Simulation summary

Formula  Space group  System  Method  Result
4Hb-TaSe₂  No. 194  wavelength: 633, thickness: 200  r2SCAN meta-GGA  CIELAB chroma C*ab 8; integrated solar absorptance A_sol of an optically flat surface 66 %; luminous transmittance in daylight (200 nm film) 1 %; spectral bandwidth of optical hyperbolicity 0.28 eV; reflectance difference between polarizations at 633 nm 3 points
AlB2-type TiB₂  -  wavelength: 633, thickness: 10  r2SCAN meta-GGA  CIELAB chroma C*ab 5; integrated solar absorptance A_sol of an optically flat surface 42 %; luminous transmittance in daylight (10 nm film) 21 %; spectral bandwidth of optical hyperbolicity 0.00 eV; reflectance difference between polarizations at 633 nm 0 points
CsTaTe3  P63/mmc  wavelength: 633, thickness: 10  r2SCAN meta-GGA  CIELAB chroma C*ab 13; integrated solar absorptance A_sol of an optically flat surface 66 %; luminous transmittance in daylight (10 nm film) 61 %; spectral bandwidth of optical hyperbolicity 0.00 eV; reflectance difference between polarizations at 633 nm 36 points
tetragonal PdCaAs  No. 109  wavelength: 633, thickness: 10  DFT (PBEsol)  CIELAB chroma C*ab 4; integrated solar absorptance A_sol of an optically flat surface 50 %; luminous transmittance in daylight (10 nm film) 45 %; spectral bandwidth of optical hyperbolicity 0.00 eV; reflectance difference between polarizations at 633 nm 34 points
SrCu2Zn  R-3m  wavelength: 633, thickness: 10  DFT (PBEsol)  CIELAB chroma C*ab 8; integrated solar absorptance A_sol of an optically flat surface 27 %; daylight transmission through a film of thickness 10 nm 54 %; spectral bandwidth of optical hyperbolicity 0.00 eV
cubic PtNbMg  No. 216  wavelength: 633, thickness: 10  DFT (PBE)  CIELAB chroma C*ab 21; integrated solar absorptance A_sol of an optically flat surface 45 %; luminous transmittance in daylight (10 nm film) 21 %; spectral bandwidth of optical hyperbolicity 0.00 eV; reflectance difference between polarizations at 633 nm 0 points
RhPdSi  F-43m  wavelength: 633, thickness: 10  DFT (PBEsol)  CIELAB chroma C*ab 14; integrated solar absorptance A_sol of an optically flat surface 39 %; luminous transmittance in daylight (10 nm film) 27 %; spectral bandwidth of optical hyperbolicity 0.00 eV; reflectance difference between polarizations at 633 nm 0 points; volume-normalized absorption cross-section of a small spherical particle in water, averaged over λ = 400–700 nm 20.3 μm² per μm³
LaPtP  P63/mmc  wavelength: 633, thickness: 10  r2SCAN meta-GGA  CIELAB chroma C*ab 2; integrated solar absorptance A_sol of an optically flat surface 56 %; luminous transmittance in daylight (10 nm film) 40 %; spectral bandwidth of optical hyperbolicity 0.00 eV; reflectance difference between polarizations at 633 nm 1 points